DFT results

Q: What does r2SCAN+rVV10 give for YNi3Cu2 (P6/mmm) (biaxial ε∥ = +0.75%, (0001) plane)?
A: The average DOS within approximately ±0.2 eV of the Fermi level is 0.659 states/eV per atom, the E(ε) − E(0) is 1.326 meV per atom and the mean biaxial stress (tension positive) is 2.054 GPa.

Task: estimate the PBEsol result for Pd4PtAg4 (I4/mmm) (ε_[001] = +2%, uniaxial).
Answer: average DOS within approximately ±0.2 eV of the Fermi level 0.541 states/eV per atom, E(ε) − E(0) 1.540 meV per atom and tension-positive uniaxial stress 1.712 GPa

Task: estimate the r2SCAN+rVV10 result for Zr2SiN (R-3m) (on the lattice of Zr2AlN).
Answer: average DOS within approximately ±0.2 eV of the Fermi level 0.437 states/eV per atom and mean Fermi velocity ⟨vF⟩ 5.972 10⁵ m/s

Q: What does vdW-DF2 give for CuNb2Sb3 (P-4m2) (ε_[001] = +1.5%, uniaxial)?
A: The average DOS within approximately ±0.2 eV of the Fermi level is 0.720 states/eV per atom, the E(ε) − E(0) is 2.054 meV per atom and the tension-positive uniaxial stress is 1.907 GPa.

Q: What does HSE06 give for TiIr2In (I4/mmm) (at the lattice parameters of HfIr2In)?
A: The average DOS within approximately ±0.2 eV of the Fermi level is 0.233 states/eV per atom and the mean Fermi velocity ⟨vF⟩ is 8.238 10⁵ m/s.

Q: What does r2SCAN give for GeCdSn2SbAs3 (Cm)?
A: The average DOS within approximately ±0.2 eV of the Fermi level is 0.208 states/eV per atom.

Q: What does SCAN+rVV10 give for LaNiZnGe2 (I-4m2)?
A: The average DOS within approximately ±0.2 eV of the Fermi level is 0.279 states/eV per atom.

Q: What does HSE06 give for InGa4P2Bi3 (R3m)?
A: The average DOS within approximately ±0.2 eV of the Fermi level is 0.041 states/eV per atom.

Q: What does MS-B86bl give for Ti3Al5 (Pmm2)?
A: The average DOS within approximately ±0.2 eV of the Fermi level is 0.847 states/eV per atom.

Q: What does r2SCAN give for GeVCSn (Cc) (at p = 5 GPa)?
A: The average DOS within approximately ±0.2 eV of the Fermi level is 0.407 states/eV per atom.

Task: estimate the optB88-vdW result for BaSrPtBr (P2_1/m).
Answer: average DOS within approximately ±0.2 eV of the Fermi level 0.388 states/eV per atom

Task: estimate the r2SCAN result for corundum V2O3 (R-3c) (-2% biaxial strain in the (10-10) plane).
Answer: average DOS within approximately ±0.2 eV of the Fermi level 0.396 states/eV per atom, degree of spin polarisation around EF 100 % and largest on-site spin moment 1.638 Bohr magnetons
When unstrained V2O3 (R-3c) is measured, the ordered moment is 1.2 μB (for V).